DFT results

GGA-PBE predicts that an In substitutional on Cd (InCd) in Pb2CdS2Se in P3m1, #156 (1 in 4) has an a of 4.173 Å, a cell parameter along the c axis of 10.29 Å, an average of the 6 shortest interatomic distances from the doping site of 2.873 Å and a change in average atomic volume of 0.641 %.
GGA-PBEsol predicts that the (010) surface of RhCo4 in Immm, #71 (5.2 Å film) has a work function φ of 4.85 eV.
PET-OMAD-S (machine-learned potential) predicts that Al5InP5As in R3, #146 has an E_f of -0.48 eV/atom.
RPBE gives a neutral vacancy on the Zr sublattice (VZr) in rock-salt ZrC in Fm-3m, #225 (32-atom cell, C-rich) (remark: doubtful: it includes the strain energy of another functional's geometry) a defect formation enthalpy ΔHf of 6.89 eV.
MACE-MPA-0+D3(BJ) (machine-learned potential) predicts that an Y substitutional on Th (YTh) in zircon-type ThSiO4 (1 in 8) has a substitution energy of 2.55 eV.
GGA-PBEsol gives the (100) surface of Pt2Si in I4/mmm (9.8 Å film) a ⟨dNN⟩ of 2.436 Å, a height difference between the highest and lowest nuclei in the film of 7.998 Å and a minimum distance between any two atoms of 2.405 Å.
r2SCAN meta-GGA gives Sn2Si3C4Ge in P1 (remark: doubtful: it includes the strain energy of another functional's geometry) a ΔE_mix vs. I-4 Si5C4Ge and I-4 Sn5C4Ge of 44.93 meV per atom.
DFT-LDA gives a neutral Sb-on-Ga antisite (SbGa) (site 4 of 4) in Ga4Al3Sb7 in Cm, #8 (42-atom cell, from the pure elements) (remark: doubtful) a defect formation enthalpy ΔHf of 1.70 eV.
GGA-PBEsol gives a Mn substitutional on Si (MnSi) (site 3 of 8) in ordered Si0.5Ge0.5 in P3m1, #156 (1 in 24) an a of 3.922 Å, a cell parameter along the c axis of 25.77 Å, an average of the 4 shortest interatomic distances from the doping site of 2.399 Å and a change in average atomic volume of 0.201 %.
r²SCAN+rVV10 gives a neutral Al-on-In antisite (AlIn) in CdInAlO4 in R3m, #160 (28-atom cell, from the pure elements) (remark: doubtful: it includes the strain energy of another functional's geometry) a defect formation enthalpy ΔHf of -2.66 eV.
GGA-PBEsol predicts that the (001) surface of Ta2NbGe4Si2 in C222, #21 (13.4 Å film) has a work function φ of 4.37 eV.
GGA-PBE gives the (11-20) surface of ZnGaPS in R3m (3.8 Å film) an IP of 5.85 eV.